Computed values

* BaPdAg2In4 in R-3m, (10-10) surface, 6.7 Å film: r2SCAN average nearest-neighbor distance 2.871 Å, film thickness t from the outermost nuclear positions 6.593 Å, minimum distance between any two atoms 2.635 Å
* NaC<sub>2</sub>O<sub>2</sub> in P2<sub>1</sub>/c, K incorporated on the Na sublattice, 1-in-8 replacement: HSE06 (remark: doubtful: it includes the strain energy of another functional's geometry) substitutional energy 0.00 eV
* Ge<sub>7</sub>S<sub>2</sub>SeTe<sub>4</sub> in Cm, Bi incorporated on the Te sublattice (site 4 of 4), 1-in-12 replacement: PET-OMAD-S (machine-learned potential) (remark: doubtful: the cells may differ in a second way, such as a distortion that only some of them made, so their differences needn't come from the stated change) substitutional energy 1.08 eV
* intermetallic ScPtGaAl in Cmc2<sub>1</sub>, (110) slab, 11.5 Å thin film: r2SCAN+SOC DOS within ~0.2 eV of E<sub>F</sub> 0.492 states/eV per atom